As2 Co1 Zr6 [P31m]; r2SCAN+rVV10; density of states within about 0.4 eV of the Fermi level: 0.794 states/eV per atom
Zr2ZnGa3 [R-3m], neutral Zr vacancy, 24-atom cell; r2SCAN; density of states within about 0.4 eV of the Fermi level: 0.406 states/eV per atom